Q: What does DD-RSH-CAM give for interstitial Se in Ba2SeS [R-3m]?
A: The (2+/0) defect level above the top of the valence band is 0.99 eV, the (2+/0) defect level below the bottom of the conduction band is 2.60 eV, the (0/2-) defect level above the top of the valence band is 3.18 eV and the (0/2-) defect level below the bottom of the conduction band is 0.41 eV.